{"formula": "Ca3MgHf3ZrO12", "sg": "P41", "xc": "r2SCAN meta-GGA", "cell volume per atom [Å³ per atom]": 12.5}
{"formula": "film of TiN(100) [Fm-3m] on BaTe(100) [Fm-3m]", "xc": "r²SCAN+rVV10", "shortest distance across the interface [Å]": 3.15, "interfacial dipole shift [eV]": 0.0465}
{"formula": "film of Ti2N(110) [P42/mnm] on AlGaN2(100) [Pmc21] [wurtzite (11-20)]", "xc": "r²SCAN+rVV10", "remark": "this method failed a lab check: work of separation", "W_sep [J m-2]": 3.33}
{"formula": "GaAs0.625Sb0.375/In0.5Ga0.5As on In0.375Al0.625As(001)", "xc": "HSE06+SOC", "ΔE_c (In0.5Ga0.5As relative to GaAs0.625Sb0.375) [eV]": -0.366, "ΔE_v (GaAs0.625Sb0.375 relative to In0.5Ga0.5As) [eV]": 0.304, "theoretical bandgap of GaAs0.625Sb0.375 [eV]": 0.766, "theoretical bandgap of In0.5Ga0.5As [eV]": 0.703}
{"formula": "interface of Pb0.5Ca0.5SnO3 with NaSbO3 (substrate: SrTiO3(001))", "xc": "a dielectric-dependent hybrid+SOC", "ΔE_v (Pb0.5Ca0.5SnO3 relative to NaSbO3) [eV]": 1.64, "theoretical bandgap of Pb0.5Ca0.5SnO3 [eV]": 3.51, "theoretical bandgap of NaSbO3 [eV]": 3.31}
{"formula": "AgCl(100) [Fm-3m]/SrWO4(001) [I41/a] heterojunction", "xc": "r²SCAN+rVV10 with HSE06 band edges", "ΔE_v (AgCl relative to SrWO4) [eV]": 1.83, "ΔE_c (AgCl relative to SrWO4) [eV]": -1.76}
{"formula": "film of LiF(100) [Fm-3m] on CuAlO2(11-20) [R-3m], coincidence cell 2", "xc": "r²SCAN+rVV10", "W_sep [J m-2]": 0.822, "shortest distance across the interface [Å]": 1.82, "interfacial dipole shift [eV]": -0.959}
{"formula": "MgF2(110) [P42/mnm]/K2PdCl6(111) [Fm-3m] heterojunction", "xc": "r²SCAN+rVV10 with HSE06 band edges", "ΔE_v (MgF2 relative to K2PdCl6) [eV]": -3.03, "ΔE_c (MgF2 relative to K2PdCl6) [eV]": 4.46}
{"formula": "SrCdSbF", "sg": "P4/nmm", "xc": "r²SCAN+rVV10", "mass per unit volume [g/cc]": 6.08, "energy above the convex hull of competing phases [meV/atom]": 16, "cohesive energy [eV/atom]": 3.73}
{"formula": "a-ZrO2 with an Au3Al overlayer", "xc": "r2SCAN meta-GGA", "remark": "a learned potential made the glass; this method failed a lab check: effective work function on HfO₂", "effective work function of the metal on the dielectric [eV]": 4.18}
{"formula": "film of PbCl2(100) [Pnma] on AlAs(100) [F-43m]", "xc": "r²SCAN+rVV10", "W_sep [J m-2]": 1.10, "shortest distance across the interface [Å]": 2.21, "interfacial dipole shift [eV]": -0.343}
{"formula": "Mg2Pd2Si", "sg": "C2/c", "xc": "r2SCAN meta-GGA", "work of adhesion W_ad on Mg(0001) (r2SCAN) [J m-2]": 1.94, "ratio of work of adhesion to work of cohesion for the interface with Mg(0001) (DFT-r2SCAN)": 1.59}
{"formula": "film of Ta3Al2C(100) [P4132] on KI(100) [Fm-3m]", "xc": "r²SCAN+rVV10", "shortest distance across the interface [Å]": 2.88, "interfacial dipole shift [eV]": 1.64}
{"formula": "film of SiO2(001) [P41212] on Ge4As2Te7(0001) [R-3m]", "xc": "r²SCAN+rVV10", "W_sep [J m-2]": 0.780, "shortest distance across the interface [Å]": 2.27, "interfacial dipole shift [eV]": 2.64}
{"formula": "P42/mnm MgF2(101) on Cmce KO(111)", "xc": "r²SCAN+rVV10", "W_sep [J m-2]": 0.242, "shortest distance across the interface [Å]": 2.67, "interfacial dipole shift [eV]": 0.104}
{"formula": "Li2ZrF6(10-11) [P-31m]/BiVO4(110) [C2/c] heterojunction", "xc": "r²SCAN+rVV10 with HSE06 band edges", "ΔE_v (Li2ZrF6 relative to BiVO4) [eV]": -3.08, "ΔE_c (Li2ZrF6 relative to BiVO4) [eV]": 2.77}
{"formula": "Fm-3m SrF2(111) on R-3m Sb2Te2Se(0001)", "xc": "r²SCAN+rVV10", "W_sep [J m-2]": 0.251, "shortest distance across the interface [Å]": 3.65, "interfacial dipole shift [eV]": 0.128}
{"formula": "monolayer WS2 on VS2", "xc": "r²SCAN+rVV10", "work of adhesion W_adh for rigid separation [J m-2]": 0.317, "interfacial spacing [Å]": 3.30, "work function Φ of the contact [eV]": 5.63, "vacuum-level shift ΔE_vac upon sheet adsorption [eV]": -0.197}
{"formula": "P63/mmc MoS2(0001) on R-3c LaAlO3(0001)", "xc": "r²SCAN+rVV10 with HSE06 band edges", "ΔE_v (MoS2 relative to LaAlO3) [eV]": 1.55, "ΔE_c (MoS2 relative to LaAlO3) [eV]": -2.25}
{"formula": "titanium tin oxide (Ti6SnO)", "sg": "P63/m", "case": "element: Sn", "xc": "r²SCAN, calibrated", "tin-119 chemical isomer shift [mm/s]": 1.49}
{"formula": "film of V(100) [Im-3m] on AlN(10-10) [P63mc]", "xc": "r²SCAN+rVV10", "remark": "this method failed a lab check: work of separation", "W_sep [J m-2]": 2.79}
{"formula": "Ni(001) deposited on Al-terminated LiAlO2(101)", "xc": "r²SCAN+rVV10", "remark": "this method failed a lab check: a work of adhesion's change between two substrates", "W_sep [J m-2]": 1.75, "adhesion work (no more than twice the surface energy of the metal) [J m-2]": 1.75, "contact angle [°]": 113}
{"formula": "BaSe(100) [Fm-3m]/Mg2NF(001) [I41/amd] heterojunction", "xc": "r²SCAN+rVV10 with HSE06 band edges", "ΔE_v (BaSe relative to Mg2NF) [eV]": -0.0212, "ΔE_c (BaSe relative to Mg2NF) [eV]": -1.03}
{"formula": "SrZrO3(100) [Pm-3m] with a ScPt3(100) [Pm-3m] overlayer", "xc": "r²SCAN+rVV10 with HSE06 band edges", "remark": "this method failed a lab check: a barrier's change between two metals on one substrate", "n-type Schottky barrier height [eV]": 0.724, "p-type Schottky barrier height [eV]": 4.12}
{"formula": "Im-3m Ta(100) on Fm-3m CdF2(111), fit 3", "xc": "r²SCAN+rVV10 with HSE06 band edges", "remark": "this method failed a lab check: a barrier's change between two metals on one substrate", "n-type Schottky barrier height [eV]": 0.228, "p-type Schottky barrier height [eV]": 5.00}
{"formula": "SrWO4(101) [I41/a]/SrZn2P2(0001) [P-3m1] heterojunction", "xc": "r²SCAN+rVV10 with HSE06 band edges", "ΔE_v (SrWO4 relative to SrZn2P2) [eV]": -3.24, "ΔE_c (SrWO4 relative to SrZn2P2) [eV]": 1.26}
{"formula": "thorium hafnium zirconium oxide (ThHf6ZrO16)", "sg": "P-42m", "case": "(001)-oriented surface", "xc": "r2SCAN meta-GGA", "surface energy [J m-2]": 1.49}
{"formula": "I41/amd LuVO4(100) on Fm-3m HfO2(111)", "xc": "r²SCAN+rVV10", "W_sep [J m-2]": 1.28, "shortest distance across the interface [Å]": 2.11, "interfacial dipole shift [eV]": 0.437}
{"formula": "Ag/BP(001)", "xc": "r2SCAN meta-GGA", "interface energy per unit area [J m-2]": 1.20}
{"formula": "Mn-Fe-Co-Ni compound Mn2FeCoNi2", "sg": "P4mm", "xc": "r2SCAN meta-GGA", "cell volume per atom [Å³ per atom]": 12.1}
{"formula": "film of ZrGe(110) [Pnma] on Ni3S2(01-12) [R32]", "xc": "r²SCAN+rVV10", "W_sep [J m-2]": 2.71, "shortest distance across the interface [Å]": 2.26, "contact potential across the interface [eV]": -0.949}
{"formula": "SiO2(001) [P41212]/NiSi3P4(100) [I-42m] heterojunction, coincidence cell 2", "xc": "r²SCAN+rVV10 with HSE06 band edges", "ΔE_v (SiO2 relative to NiSi3P4) [eV]": -4.42, "ΔE_c (SiO2 relative to NiSi3P4) [eV]": 2.22}